Calculated properties

When TiNiSi [P-62m] is calculated with r2SCAN+SOC, the N(E) within ~0.4 eV of EF is 0.591 states/eV per atom. We ran r2SCAN+SOC on Bi_As (next to 4 Y and 2 Zr) in orthorhombic ZrY3As4 [No. 65] (substitution level 1/16) and found that its N(E) within ~0.4 eV of EF is 0.259 states/eV per atom.